DFT results

According to GGA-PBEsol, tetragonal PtRbSe2Tl4 in P4/mmm, no. 123 has a density of 8.84 g/cm³ and a D(E_F) of 0.37 per eV per atom.
According to GGA-PBEsol, LiBiSe2 in R-3m has a density of 6.63 g/cm³.
At the r²SCAN level, hexagonal CILa2 in P6_3/mmc, no. 194 shows a density of 6.33 g/cm³, a cohesion energy of 5.09 eV/atom and a D(E_F) of 0.54 per eV per atom.
At the rev-vdW-DF2 level, SnAs4 in R-3m shows a density of 6.38 g/cm³ and a D(E_F) of 0.558 per eV per atom.
At the r²SCAN level, BaZnO2 in P3121 shows a density of 5.80 g/cm³, an energy relative to the most stable decomposition products of -11 meV per atom and a cohesion energy of 4.56 eV/atom.
At the r²SCAN level, rhombohedral Cu3LiTe2 in R-3m, no. 166 shows a density of 6.73 g/cm³, an energy relative to the most stable decomposition products of 63 meV per atom and a cohesion energy of 3.26 eV/atom.
At the r2SCAN+rVV10 level, cubic Be2K2O3 in I2_13, no. 199 shows a density of 2.29 g/cm³, an energy relative to the most stable decomposition products of 95 meV per atom and a cohesion energy of 4.85 eV/atom.
According to rev-vdW-DF2, orthorhombic S4TaW in Pmm2, no. 25 has a density of 6.74 g/cm³, an energy relative to the most stable decomposition products of 37 meV per atom and a D(E_F) of 0.42 per eV per atom.
At the GGA-PBE level, hexagonal Mo3P2SZr3 in P-62m, no. 189 shows a density of 7.60 g/cm³, an energy relative to the most stable decomposition products of 127 meV per atom, a cohesion energy of 6.20 eV/atom and a D(E_F) of 0.12 per eV per atom.
At the r²SCAN level, trigonal CaP2PaPt2 in P-3m1, no. 164 shows a density of 10.20 g/cm³, an energy relative to the most stable decomposition products of -24 meV per atom, a cohesion energy of 5.72 eV/atom and a D(E_F) of 0.42 per eV per atom.
According to r²SCAN, cubic Li2SbTl in Fm-3m, no. 225 has a density of 6.45 g/cm³, an energy relative to the most stable decomposition products of 38 meV per atom and a cohesion energy of 2.42 eV/atom.
According to r2SCAN+rVV10, Th3Pa2SiBi3 in P63/mcm has a density of 12.01 g/cm³, a cohesion energy of 5.63 eV/atom and a D(E_F) of 1.012 per eV per atom.
According to r2SCAN+rVV10, NaTl3Se4 in P4/mcc has a density of 7.34 g/cm³, an energy relative to the most stable decomposition products of 9 meV per atom and a cohesion energy of 2.89 eV/atom.
At the LDA level, NiTiS2 in P3m1 shows a density of 4.85 g/cm³ and a D(E_F) of 0.09 per eV per atom.
According to r2SCAN+rVV10, hexagonal Ba2CaCl6 in P-62m, no. 189 has a density of 3.71 g/cm³, an energy relative to the most stable decomposition products of 15 meV per atom and a cohesion energy of 4.56 eV/atom.
At the r²SCAN level, rhombohedral AlZn in R-3m, no. 166 shows a density of 5.03 g/cm³, an energy relative to the most stable decomposition products of 22 meV per atom, a cohesion energy of 2.51 eV/atom and a D(E_F) of 0.28 per eV per atom.
At the r2SCAN+rVV10 level, rhombohedral ClPb2Sb in R-3m, no. 166 shows a density of 7.60 g/cm³, an energy relative to the most stable decomposition products of 18 meV per atom, a cohesion energy of 3.14 eV/atom and a D(E_F) of 0.00 per eV per atom.
According to r2SCAN+rVV10, monoclinic Ba3Cd4Mn2Sb6 in C2/m, no. 12 has a density of 6.02 g/cm³, an energy relative to the most stable decomposition products of 21 meV per atom and a cohesion energy of 3.06 eV/atom.
According to r²SCAN, monoclinic Ag2H3LiS3 in Cm, no. 8 has a density of 3.52 g/cm³, an energy relative to the most stable decomposition products of 41 meV per atom and a cohesion energy of 2.92 eV/atom.
In experiments on LiF (rock-salt, Fm-3m), the density is 2.6 g/cm³. At the r2SCAN+U level, wurtzite lithium fluoride in P6_3mc, no. 186 (treated as non-magnetic) shows a density of 2.19 g/cm³.
According to r²SCAN, ScGaO3 in R3c has a density of 5.10 g/cm³, an energy relative to the most stable decomposition products of 57 meV per atom and a cohesion energy of 5.99 eV/atom.
At the r²SCAN level, cubic Fe2Th in Fd-3m, no. 227 shows a density of 10.94 g/cm³, an energy relative to the most stable decomposition products of 117 meV per atom, a cohesion energy of 4.97 eV/atom and a D(E_F) of 1.21 per eV per atom.
At the r²SCAN level, rhombohedral CsGa6Zn in R-3m, no. 166 shows a density of 5.52 g/cm³, an energy relative to the most stable decomposition products of 67 meV per atom, a cohesion energy of 2.48 eV/atom and a D(E_F) of 0.35 per eV per atom.
Experimentally, ThTe (CsCl type, Pm-3m) has a density of 10.65 g/cm³ (X-ray density). At the r²SCAN level, tetragonal thorium monotelluride in I4_1md, no. 109 shows a density of 9.27 g/cm³, an energy relative to the most stable decomposition products of 37 meV per atom, a cohesion energy of 5.31 eV/atom and a D(E_F) of 0.27 per eV per atom.